| crystal | symmetry | case | theory | result |
|---|---|---|---|---|
| Cu5IrWTi3 | Amm2, #38 | P = 2 GPa | DFT (r2SCAN) | maximum first-shell bond length around copper 3.092 Å; volume change -1.053 % |
| Ir2PtCuAl4 | Pm | -1% uniaxial strain along [100] | DFT (PBE) | maximum first-shell bond length around copper 2.896 Å; ⟨ε⊥⟩ 0.375 % |
| příbramite (CuSbSe2) | Pnma | +1.5% biaxial strain in the (001) plane | DFT (r2SCAN) | maximum first-shell bond length around copper 2.427 Å; lattice strain Δd/d0 of the (001) planes -1.357 % |
| Sn8CuAu | C222, #21 | (100)-plane biaxial strain: -3.6% | DFT (PBE) | maximum first-shell bond length around copper 2.846 Å; lattice strain Δd/d0 of the (100) planes 2.975 % |